Simulation summary

MACE-MPA-0 (machine-learned potential) run on InScMn2O6 [P-3m1] finished: single-crystal elastic constant C44 = 91.56 GPa
PET-OMat-S+D3(BJ) (machine-learned potential) run on chalcopyrite lithium indium sulfide finished: single-crystal elastic constant C44 = 25.83 GPa, isotropic Poisson ratio (VRH) = 0.323, longitudinal sound speed in the polycrystalline material = 4.302 km s⁻¹, transverse wave speed c_T in a polycrystalline solid = 2.201 km s⁻¹, Debye temperature derived from elastic moduli = 261.4 K